DFT results

Crystal  Space group  Case  Method  Remark  Result
Rb4OBr2 (100) surface  I4/mmm  5.4 Å thick film  DFT (r2SCAN)  -  surface energy σ 0.15 J/m2
Ga4Se3S  Cm  -  HSE06+D3(BJ)  doubtful: it includes the strain energy of another functional's geometry  enthalpy of mixing ΔH_mix from the P-6m2 end members GaSe and GaS 5.496 meV/atom